Computed values

compound & system & theory & remark & vertical ionization energy [eV] & adiabatic electron affinity [eV] & anion vertical detachment energy [eV] \\
\hline
gaseous TeH(OtBu) & name: (tert-butoxo)hydridotellurium & PBE0-D3(BJ)//ωB97X-D3(BJ) & not checked against measurements & 8.20 & 0.84 & 1.89 \\